DFT results

crystal, system, method, remark, result
interstitial nitrogen just below the iridium (111) surface, "adsorbate density 10.3 N nm⁻² (6/cell), lowest-energy subsurface position of the weakest-bound atom for depths down to 2.15 Å, remaining adsorbates on the surface", RPBE on rescaled rev-vdW-DF2 geometries, "the same calculation in rev-vdW-DF2 missed its lab check on pure metals; reference state: metastable, as a structure with two adatoms bonded lies lower", energy relative to N on the surface 0.88 eV
gaseous MoOBr2, name: dibromooxomolybdenum, r2SCAN-D4//ωB97X-D3(BJ), "the singlet is spin-contaminated, so the true gap is probably about twice this", electronic energy of the singlet relative to the triplet 0.18 eV
SiHF⁺ + F + 2e⁻ channel in electron ionization of gaseous SiHF₂, -, PBE0-D3(BJ)//ωB97X-D3(BJ), not checked against measurements, thermochemical threshold energy at 0 K 14.55 eV
gaseous SnF4⁻, "doublet, anion of: tin tetrafluoride", ωB97X-D3(BJ), -, shortest Sn-F distance (center to ligand) 1.952 Å; longest Sn-F distance (center to ligand) 2.018 Å; smallest F-Sn-F angle 95 degrees; largest F-Sn-F angle 163 degrees